Crystal; Symmetry; System; Functional; Result; measured
HfSb; P2₁3, cubic; Zr atom occupying a Hf lattice site, 1-in-16 replacement; r2SCAN meta-GGA; density of states within about 0.4 eV of the Fermi energy 0.390 states/eV per atom; -
3R-CuCNS; -; Hf atom occupying a Cu lattice site, 1-in-8 replacement; HSE06 hybrid DFT; "calculated largest spacing between adjacent energy levels near the Fermi level 1.664 eV; calculated E_LUMO − E_HOMO 1.075 eV; total spin moment per cell 3 μB"; CuCNS (β, R3m): optical gap = 3.6 eV (p-type, absorption edge at 345 nm, diffuse reflectance)